Simulation summary

[r2SCAN on r2SCAN+rVV10 geometries] clean (010) face of orthorhombic NiSi (Pnma, shortest axis b), C atom (bonded to H and 2 C, and to Ni of the surface) of intact adsorbed CpH, θ = 0.89 nm⁻² (remark: the thin slab distorts; the surface is metastable, as it has a lower form): ground-state q_Bader(C) = -0.20 e, q_Bader(C) with the core hole (hole charge included) = -1.27 e, gain in QTAIM electron population of the adsorbate due to the core hole (exaggerates the charge transfer) = 0.66
[r2SCAN on r2SCAN+rVV10 geometries] bare cubic TaN(100), distorted, C atom (bonded to 3 H and N; one of 3 alike) of intact adsorbed NMe3, coverage 0.65 per nm² (remark: the thin slab distorts; the surface is metastable, as it has a lower form): ground-state q_Bader(C) = 0.28 e, initial-state C 1s CLS range over like atoms (max − min) = 0.10 eV
[r2SCAN on r2SCAN+rVV10 geometries] Ir(111), with a quarter layer of O in fcc hollows (2×2), C atom (bonded to 3 H and C) of intact adsorbed (1,5-cyclooctadiene)(ethylcyclopentadienyl)iridium, coverage 0.98 per nm² (remark: the hole is probably overscreened in this small cell): q_Bader(C) with the core hole (hole charge included) = -1.09 e, gain in QTAIM electron population of the adsorbate due to the core hole (exaggerates the charge transfer) = 0.40
[r2SCAN on r2SCAN+rVV10 geometries] clean Ge(100)-p(2×2) with buckled dimers, C atom (bonded to H and 2 C, and to Ge of the surface) of intact adsorbed pyrrole, θ = 0.78 nm⁻²: ground-state q_Bader(C) = -0.15 e, q_Bader(C) with the core hole (hole charge included) = -1.28 e, gain in QTAIM electron population of the adsorbate due to the core hole (exaggerates the charge transfer) = 0.34